Computed values

We ran DFT-PBEsol on Sc3Ir2CoSn3 [P-62m, hexagonal] and found that its density of states within about 0.4 eV of the Fermi level is 0.596 states/eV per atom and its largest spin moment on one atom is 0.000 μB.

When a germanium substitutional on indium in InAlBi2 [I-42d, tetragonal] (substitution level 1/8) is calculated with optB88-vdW (remark: doubtful: it includes the strain energy of another functional's geometry), the substitution energy is 0.65 eV.

When ZrTiN (001) [C2/m, monoclinic] (d_slab = 14.8 Å) is calculated with vdW-DF-C09 (remark: doubtful: it includes the strain energy of another functional's geometry), the surface energy is 2.23 J/m2.

When Hf4NiGe4 [C2/m, monoclinic] is calculated with DFT-PBEsol, the volume is 16.8 Å³/atom.

When neutral antisite selenium on the tin sublattice (site 2 of 2) in TiSn2PtSe8 [P2/m, monoclinic] (periodic cell with 24 atoms) is calculated with DFT-HSE06, the density of states within about 0.4 eV of the Fermi level is 0.058 states/eV per atom.

When Pu4BiSb3 [Pm-3m] is calculated with BEEF-vdW, the volume is 32.5 Å³/atom.

We ran DFT-HSE06 on MgAc2O4 (100) [I4/mmm, tetragonal] (d_slab = 5.9 Å) and found that its surface energy is 1.29 J/m2.

When Pd4Hg3 [Immm, orthorhombic] is calculated with DFT-r2SCAN, the density is 14.23 g/cm³, the mean distance to the nearest neighbour is 2.814 Å, the lattice constant a is 3.051 Å, the lattice constant b is 3.706 Å, the lattice constant c is 21.21 Å and the mean distance from Hg to its 12 nearest neighbours is 2.912 Å.

We ran DFT-r2SCAN on Mg2Sc2Ir4B [I4/mmm] and found that its lattice constant a is 6.023 Å and its lattice constant c is 7.525 Å.

We ran DFT-r2SCAN on Ta5Ru [C2/m, monoclinic] and found that its formation energy is -0.22 eV/atom.

We ran DFT-HSE06 on an antimony substitutional on platinum in PtTeCl2 [P21/m, monoclinic] (substitution level 1/8) (remark: doubtful: it includes the strain energy of another functional's geometry) and found that its substitution energy is 1.36 eV.

We ran r2SCAN-L on Ru substituting for Mn in MnAl12 [Im-3] (1 in 4) and found that its density of states within about 0.4 eV of the Fermi level is 0.285 states/eV per atom.

When HfPdCuIn (110) [F-43m, cubic] (d_slab = 13.6 Å) is calculated with WC (remark: doubtful: it includes the strain energy of another functional's geometry), the surface energy is 1.68 J/m2.

When Rb2Li2SiO4 [P-1] is calculated with DFT-r2SCAN, the formation energy is -2.44 eV/atom.

When In3Ga2As3PSb [Cm, monoclinic] is calculated with MS0 (remark: doubtful: it includes the strain energy of another functional's geometry), the energy of mixing from In3Ga2P4Sb and In3Ga2As4Sb in the R3m structure is 9.713 meV/atom.

We ran DFT-PBEsol on a phosphorus substitutional on selenium (site 1 of 2) in Y4AsSe3 [I4/mmm, tetragonal] (substitution level 1/12) and found that its density of states within about 0.4 eV of the Fermi level is 0.392 states/eV per atom.

When neutral hydrogen at an interstitial site in Ba2SrAg [R3m, rhombohedral] (vs. pure elements, 28 atoms/cell) is calculated with r2SCAN+SOC (remark: doubtful: it includes the strain energy of another functional's geometry), the formation energy is -1.00 eV.

We ran CAM-B3LYP on neutral antisite indium on the gallium sublattice (next to 2 As and 2 Sb) in In5Ga2AsSb6 [P1, triclinic] (periodic cell with 28 atoms) and found that its calculated widest gap near the Fermi level is 2.326 eV and its calculated gap between filled and empty levels is 2.326 eV.

We ran PET-OMAD-S (machine-learned potential) on Sc2In3GaN6 [C2/m, monoclinic] and found that its formation energy is -0.58 eV/atom.

When the (100) surface of UCu2Si2 [I4/mmm] (3.9 Å film) is calculated with MACE-MPA-0 (machine-learned potential), the surface energy is 1.63 J/m2.

We ran DFT-r2SCAN on CoNi2Cu (100) [I4/mmm, tetragonal] (d_slab = 3.5 Å) and found that its density of states within about 0.2 eV of the Fermi level is 1.078 states/eV per atom, its spin polarisation near the Fermi level is -70.25 % and its largest spin moment on one atom is 2.068 μB.

When HfNbTi2C4 [Cm, monoclinic] is calculated with SevenNet-0 (machine-learned potential), the shear modulus (Hill average) is 138.0 GPa, the Young's modulus (Hill average) is 352.1 GPa, the Poisson's ratio (Hill average) is 0.275, the longitudinal speed of sound in a polycrystal is 7.590 km/s, the transverse speed of sound in a polycrystal is 4.225 km/s and the elastic Debye temperature is 627.1 K.

We ran r2SCAN+rVV10 on magnesium acetylide (MgC2) [P42/mnm, tetragonal] and found that its calculated widest gap near the Fermi level is 2.832 eV and its calculated gap between filled and empty levels is 2.832 eV.

We ran DFT-PBEsol on a selenium substitutional on chlorine in Ba2AuO2Cl [R-3m, rhombohedral] (substitution level 1/7) and found that its net spin moment of the cell is 1 μB and its largest spin moment on one atom is 0.092 μB.

When PtAu4Ag4 [I4/mmm, tetragonal] is calculated with DFT-r2SCAN, the volume is 17.1 Å³/atom.

We ran rMS-RPBEl on YTaO4 [I41md] and found that its hole mass (harmonic mean over directions) is 2.107 m_e.

When S substituting for F in SrY2F8 [P4/mmm] (1 in 24) is calculated with r2SCAN+rVV10, the substitution energy is 5.71 eV.

We ran vdW-DF2 on Al2PSb [Pmn21, orthorhombic] and found that its formation energy is -0.53 eV/atom.

We ran rVV10 on Hf2Zr5MoC4N4 [Cm, monoclinic] (distant dopant pair) and found that its density of states within about 0.4 eV of the Fermi level is 0.286 states/eV per atom.

We ran mBEEF on InGaAs2 (100) [P-4m2, tetragonal] (d_slab = 18.7 Å) and found that its ionization energy is 5.17 eV.

We ran DFT-r2SCAN on a neutral selenium self-interstitial in Hg4ZnSe2Te3 [Imm2, orthorhombic] (vs. pure elements, 30 atoms/cell) (remark: doubtful: it includes the strain energy of another functional's geometry) and found that its formation energy is 1.14 eV.

We ran DFT-PBEsol on a neutral Al-on-Mg antisite in MgInAl [I4mm] (27-atom cell) and found that its density of states within about 0.4 eV of the Fermi level is 0.454 states/eV per atom.